Computed values

formula & symmetry & theory & formation energy [eV per atom] \\
\hline
La3Ni2N3 & I4/mmm & r2SCAN & -1.1 \\
K$_{2}$NbO$_{4}$Ta & P-6m2, no. 187 & r2SCAN & -2.3 \\
AcN & Fm-3m, no. 225 & r2SCANh & -1.3 \\
P$_{8}$Si$_{7}$ & C2/m, no. 12 & HSEsol & -0.1 \\
FeCo2Be3Si2 & P4/mmm & r2SCAN & -0.2 \\
Co$_{4}$CuNi$_{3}$ & I4/mmm, no. 139 & r2SCAN & 0.0 \\
Bi$_{2}$GeSe$_{4}$ & R-3m, no. 166 & r2SCAN+D4 & -0.4 \\
NdIrTe & F-43m & r2SCAN+rVV10 & -0.9 \\
AcLa$_{2}$O$_{12}$Ta$_{3}$ & Cmc2$_{1}$, no. 36 & r2SCAN & -3.5 \\
CuIr$_{4}$ & R-3m, no. 166 & r2SCAN & 0.0 \\
Co$_{3}$Mn$_{2}$Si$_{2}$ & Immm, no. 71 & r2SCAN & -0.3 \\
Zn3Si2O7 & P21 & r2SCAN & -2.3 \\
BNdO$_{3}$ & Pnma, no. 62 & r2SCAN & -3.3 \\
Al$_{3}$GaSb$_{8}$Te$_{10}$Zn$_{12}$ & P2$_{1}$, no. 4 & r2SCAN+rVV10 & -0.4 \\
As$_{2}$LiYZn & P3m1, no. 156 & r2SCAN & -1.1 \\
Lu2Cu2O5 & Pna21 & r2SCAN & -2.5 \\
Ta6Co16Si7 & Fm-3m & r2SCAN & -0.5 \\
Cs2PtC18H18Br6 & P-3m1 & r2SCAN+rVV10 & -0.3 \\
NbRu$_{4}$Sn$_{2}$Y & P4/mmm, no. 123 & r2SCAN & -0.5 \\
Mg11Zn(NO3)2(OH)14F8 & P1 & r2SCAN+rVV10 & -2.1 \\
Ba$_{16}$Mn$_{8}$O$_{25}$ & P2, no. 3 & r2SCAN+U & -2.6 \\
vaterite-type BO$_{3}$Y & C2/c, no. 15 & HSE06 & -3.3 \\
K$_{3}$MoO$_{4}$ & P2$_{1}$/m, no. 11 & r2SCAN+U & -2.0 \\
NbO$_{6}$PbSr$_{2}$ & P2$_{1}$/c, no. 14 & r2SCAN & -2.6 \\